Calculated properties

| Compound | Symmetry | Case | Method | Remark | Result |
|---|---|---|---|---|---|
| amorphous Ga-Zn oxide (Ga:Zn = 5:1) | - | O atom (bonded to 3 Ga; 3.60 Å from the defect) at an O vacancy with one H 4.0 Å away (charge +1; as H on metal; the missing O was bonded to 3 Ga; the metals nearest to the vacant site are Ga at 1.7 Å, Ga at 2.1 Å, Ga at 2.4 Å, Ga at 3.0 Å and Ga at 3.4 Å) | LAK on r²SCAN geometries | such values missed their lab check; a learned potential made the glass; includes a lasting rearrangement of the glass | ¹⁷O quadrupole coupling constant (C_Q) 5.18 MHz |
| tetragonal (P42/nmc) Hf0.5Zr0.5O2 with Mg on 6.25% of the cation sites and W on 6.25% of the cation sites | - | stress-free, one quasi-random Hf14Zr14Mg2W2O64 cell | DFT-LDA | not checked against measurements; the tetragonal cell is distorted, and is tetragonal only on average | smallest pseudocubic lattice constant 5.011 Å; second-longest pseudocubic lattice parameter 5.019 Å; largest pseudocubic lattice parameter 5.146 Å |
| the reactant complex of the gas-phase abstraction NiCl2 + GeH3 → NiCl + GeH3Cl | - | doublet | ωB97X-D3(BJ) | - | r_Ni–Cl (bond cleaved in the reaction) 2.08 Å; Mayer bond index of the Ni-Cl bond that the reaction cleaves 0.96; Ge–Cl distance (bond formed in the reaction) 3.07 Å; germanium-chlorine bond order from Mayer analysis for the bond that the reaction forms 0.12 |
| clean Ir(111) surface | - | band of the symmetric Ir-C stretch of C bonded to three Ir and O (mixed with the skeletal bend at Ir bonded to C and 9 Ir; skeletal bend at Ir bonded to C, Co and 9 Ir; one mode per cell) at the reacting site after the step CoCp(CO)2 → Co(C5H5)(CO)* + CO*, 1.0 nm² cell | DFT (PBEsol) | such values missed their lab check in r2SCAN+rVV10; the product may have lower forms | ω_harm 403 1/cm |
| 2H-AlN | - | B(Al)-V(N), net spin 1 μB at charge -2 and 0 μB at charge -3, in a metastable form at charge -2 | DFT (r2SCAN) | it has rearranged away from the named sites; one charge is never the lowest (negative U); the same atoms are lower as another defect; such energies were too low in their lab check | E_opt (vertical), electron photoionization to the conduction band from charge -3 1.33 eV; vertical transition energy for radiative hole capture, initial charge state -3 3.57 eV |
| amorphous ternary oxide containing indium and zinc in a mole ratio of 2 to 1 | - | O atom (bonded to 1 In and 3 Zn; 3.74 Å from the defect) at an O vacancy (charge +2; the missing O was bonded to 1 In and 3 Zn; nearest metals Zn at 1.8 Å, Zn at 2.0 Å, In at 2.7 Å, Zn at 2.7 Å and In at 3.3 Å) | LAK on r²SCAN geometries | such values missed their lab check; a learned potential made the glass | ¹⁷O quadrupole coupling constant (C_Q) -2.49 MHz |
| monoclinic-phase (001) HfO2 on top of a-SiO2 | - | Si atom (bonded to 4 O at 1.58 to 1.73 Å; 2.6 Å from the defect's centre; 0.7 Å into the amorphous SiO2 from the interface) at an O vacancy (charge +2; 1.9 Å into the amorphous SiO2 from the interface) in a stack | HSE06 ΔSCF | atoms' shifts narrowly missed their lab check; one small model of the interface; includes a wider rearrangement of the stack; the frozen core made Si's shifts 12% too large in test molecules; not converged with the cell's size | XPS binding-energy shift of Si 2p from the same atom's defect-free value 0.68 eV |
| amorphous InGaZnO_x (In/Ga/Zn molar ratio 4/1/1) | - | O atom (bonded to 4 In at 2.15 to 2.47 Å), defect-free, quenched sample 6 | r²SCAN with semicore states | such values missed their lab check; a learned potential made the glass | ¹⁷O quadrupole coupling constant (C_Q) -2.11 MHz |
| a-Ta2O5 (4.7 OH/nm²) | - | C atom (in C12H29N3Ta; bonded to 3 H and C; one of 7 alike) of the adsorbed product of the step O-H* + Ta(NtBu)(NEt2)3 → O-Ta(NtBu)(NEt2)2* + HNEt2, coverage 0.79 per nm² | r²SCAN on r²SCAN+rVV10 geometries | one small patch, and a learned potential made the glass; the surface is metastable, as it has a lower form; the product may have lower forms | initial-state Bader charge of C (no core hole) 0.01 e; final-state partial charge on C from Bader analysis, including the charge of the core hole -1.09 e; increase in the adsorbate's Bader electron population with the core hole (an overestimate of the charge transfer) 0.07; max–min spread in initial-state C 1s chemical shifts among like atoms 0.48 eV |
| H interstitial close to the Si(001)/Al2O3 interface | - | 0.2 Å into the amorphous Al2O3 from interface 1, the upper (001) face of Si against Al2O3, bonded to 1 O at charge +1, bonded to 1 Si at charge -1 | hybrid DFT (HSE06) | one site in one model; includes a wider rearrangement of the stack; not converged with the cell's size; its depth differs with its charge; this method missed its lab check; includes rebonding | ΔQ (+1/-1) 22.7 amu^½ Å |
| otherwise clean InN(10-10) | - | reaction NH3(g) + CH3* → NH2* + CH4(g) (exchange with a surface group; the molecule's H atom bonds to the surface group's C atom, and the rest of the molecule stays on the surface) at a surface In atom, a neighbouring N bears H, 1.61 nm² cell | r²SCAN+rVV10 | not checked against measurements; includes a rearrangement after desorption | energy required to desorb the gaseous product -0.06 eV |
| HfF4 (-111) surface | - | ligand transfer F* + SiCl2(CH3)2 → Cl* + SiFCl(CH3)2, which hands Cl to a top Hf atom (originally bonded to 6 F), 1.78 nm² cell | r²SCAN+rVV10 | not checked against measurements | adsorption energy before reaction (negative if bound) -0.66 eV; ΔE_rxn (separated reactants → separated products) -0.26 eV; ΔE_rxn (separated reactants → adsorbed products, before desorption) -0.59 eV; E_des(product) 0.33 eV |
| hydroxylated monoclinic HfO2(-111), with 2.3 terminal OH, 2.3 bridging OH and 2.3 H2O per nm² | - | Cl atom (bonded to Hf; accepting 2 H bonds from O) of intact adsorbed HfCl4, coverage 0.76 per nm² | PBEsol ΔSCF on r²SCAN+rVV10 geometries | not checked against measurements; a bond of the surface opens | Cl 2p3/2 XPS chemical shift referenced to the Cl atom bonded to Hf in the free HfCl4 molecule -2.52 eV |
| boron occupying interstitial sites at the (110) twin boundary of MnP-structured NiSi | - | 1.47 solute atoms per nm² | RPBE | not checked against measurements | segregation energy at the most favourable site relative to the corresponding bulk NiSi site, negative if bound -0.42 eV |
| interstitial H in amorphous In-Ga-Mg-O with an In:Ga:Mg atomic ratio of 1:1:1 | - | - | hybrid DFT (HSE06) | a learned potential made the glass; the activation energy is too high, to judge by measurements on In-Ga-Zn oxides | std. dev. over samples of the long-range hopping barrier from the deepest site, charge +1 0.29 eV |
| AlH3I* → AlH3* + I* step on the (101) face of Al/Cu-terminated θ-CuAl2 | - | - | rev-vdW-DF2 | this method puts whole depositions too far uphill | reaction energy E_rxn, non-interacting separate adsorbates -0.32 eV |
| a free film of non-polar orthorhombic (Pbcn) Hf0.5Zr0.5O2 | - | with water at a chemical potential of -1.0 eV from a free molecule's energy at 0 K, from bulk and surface energies alone | one-shot HSE06 on r²SCAN+rVV10 orbitals and geometries | the same calculation in r2SCAN+rVV10 missed its lab check; rough under about 2 nm | thickness below which it is more stable than the monoclinic (P21/c) phase (at that phase's density) 0.70 nm |
| otherwise H-covered Si(110) | - | those unreacted Si-H bonds that were held in place (7 per cell) around the step Cl* + H* → HCl(g) (at two bonded surface atoms (Ge-Cl and Ge-H)), 1.3 nm² cell | finite-field PBEsol | not checked against measurements; the product may have lower forms; each bond is taken as a local mode | combined infrared band strength of their stretches following the step, for polarisation normal to the surface 48 km/mol |
| atomic H on CH3-precovered (7.7 nm⁻²) Al/Co-terminated CoAl(110) | - | 0.91 nm² cell | optB88-vdW//rev-vdW-DF2 | the same calculation in rev-vdW-DF2 missed its lab check on clean surfaces | formation energy E_f with respect to gaseous H2 -0.42 eV; change in adsorption energy relative to the clean surface (positive = weaker binding) 0.26 eV |
| α-cristobalite SiO2(101) slab with 4.9 single Si–OH groups per square nanometer of surface | - | reaction O-H* + SnCl4 → O-SnCl3* + HCl (first ligand exchange), 1.63 nm² cell | HSE06-D3(BJ)//r²SCAN+rVV10 | r2SCAN+rVV10 missed its lab check on barriers | reaction barrier with respect to the adsorbed initial state 0.85 eV; energy of the transition state with respect to the infinitely separated reactants 0.16 eV; reverse barrier height measured from the adsorbed product state 0.38 eV; overall activation energy (maximum energy increase from any state to any later state, including desorption) 0.86 eV |
| rutile TiO2 with 2 Ti replaced by Al and 1 oxygen vacancy in a supercell of 8 formula units | - | lowest arrangement found, (110) film strained 50% of the way to the lattice of RuO2, space group Cm | r²SCAN+rVV10 | not checked against measurements; the film keeps a shear from its dopants' order | in-plane strain ε_a imposed through the basal lattice constant (tensile > 0) -0.75 %; in-plane epitaxial strain applied through c (positive for tension) 2.58 % |
| AB-type thermal ALD of HfSi (A = HfCl4, B = Si2H6) on Si-terminated HfSi(210) (lattice constants b < c < a) | - | doses: 10 Pa for 2 s then 100 Pa for 10 s, with 5 s purges | a mean-field microkinetic model on optB88-vdW//rev-vdW-DF2 (worse than guessing on published processes) | this model missed its lab check; no growth of HfSi; that may be false, as this functional puts deposition too far uphill | net Hf GPC at 400 °C 0.00 atoms/nm²; net Si GPC at 400 °C 0.00 atoms/nm² |
| 4H-SiC | - | Mg(Si)-P(C), on the quasi-cubic site of C and the quasi-cubic site of Si, net spin 1 μB at charge 0 and 0 μB at charge -1 | DD-r²SCAN | such values missed their lab check | emission bandwidth at 0 K for electron capture by a center of charge 0 0.42 eV; full width at half maximum of the emission band at 0 K for hole capture at charge -1 0.36 eV |
| SiH2I2 adsorbate on RuSi(110) in the CsCl structure, terminated by both Ru and Si, carrying 12.3 preadsorbed F per nm² | - | 0.97 nm² cell | rev-vdW-DF2 | the surface itself rearranges; the layer rearranges into a lower form than its reference; an adsorbed state may be short-lived; it may split as it lands; the layer has a lower arrangement that the search missed; may include a further rebuilding of the surface | net charge of the adsorbed species by Bader analysis 0.23 e; adsorption-induced work function shift Δφ -0.59 eV; ω_max of the adsorbate (harmonic) 2222 1/cm |
| alpha-Al2O3 | R-3c | Ca on Al's site next to Si on Al's site, charge -2, atom: Ca with 6 O at 2.06 to 2.34 Å, part of the defect | r²SCAN ΔSCF | such values missed their lab check, which had only other elements | ΔE_B(Ca 2p) relative to Ca_Al (q = -1) -0.14 eV; initial-state contribution to the Ca 2p core-level shift relative to substitutional Ca on the Al site in charge state -1 0.02 eV; final-state contribution to the Ca 2p core-level shift relative to Ca on the Al site in charge state -1 -0.16 eV |
| wurtzite BeO | P63mc | point defect Ag(i), in the lowest form on its migration path | DFT (r2SCAN) | a rival form or path lies close; not checked against measurements | defect relaxation volume for q = 0 24.7 Å³ |
| wet-chemical oxidation of the Ge-Ge bond in the germanium model cluster GeH2(OH)-GeH3 by aqueous peracetic acid containing HF | - | 3 further explicit waters, etchant at 1 mol/L, its parts already together, multistep oxidation | r²SCAN-D4/SMD//B3LYP-D4 | this method missed its lab check; the change with temperature is unreliable; ωB97M-V's barriers for Ge and SiGe are far above those from measured etch rates | log10(k_Eyring/s⁻¹) per bond at 80 °C with 1 mol/L pre-associated etchant 1.8 |
| Pb2ZrTiO6 | R3m | Re on Ti's site, with the pure elements as reservoirs | rev-vdW-DF2 with HSE06 band edges | not checked against measurements | defect formation enthalpy with the Fermi energy at midgap 5.07 eV; thermodynamically stable charge state at E_F = E_VBM + E_g/2 2 e |
| bond cleavage in SiI3OH* yielding SiI3* and OH* on a hexagonal MoSi2(10-11) surface terminated by Si atoms | - | - | r²SCAN+rVV10//rev-vdW-DF2 | not checked against measurements; the surface itself rearranges; an adsorbate has partly split | reaction energy E_rxn, non-interacting separate adsorbates -1.25 eV |
| W(CH3)4(NH2)2 + NH3 → W(CH3)3(NH2)3 + CH4 (gas-phase protonolysis) | - | - | transition-state theory with Eckart tunneling on PBE0-D3(BJ)//ωB97X-D3(BJ) | the same calculation in ωB97M-V missed its lab check on rates | log10 k_HPL at 100 °C (k in cm³/molecule/s) -22.2; log10 k_HPL at 200 °C (k in cm³/molecule/s) -20.7; log10 k_HPL at 300 °C (k in cm³/molecule/s) -19.5; log10 k_HPL at 400 °C (k in cm³/molecule/s) -18.7 |
| SiHCl3 on the CH3O-modified NbSi2(10-12) slab (silicon termination, initial CH3O surface density 3.9 per nm²) | - | 1.53 nm² cell | rev-vdW-DF2 | it may split as it lands | longest Cl–Si bond in the adsorbed species 2.06 Å; internal Si-H bond length of the adsorbate 1.48 Å |
| Al3 Ru2 | I4/mmm | point defect Ir(Al), the lowest of the inequivalent sites, rich limits set by the pure elements or spontaneous vacancies, ignoring other compounds | optB86b-vdW on r²SCAN geometries | not checked against measurements | solution energy of Ir under Ru-rich conditions, relative to bulk Ir 0.81 eV; solution energy of Ir under Al-rich conditions, relative to bulk Ir 1.92 eV |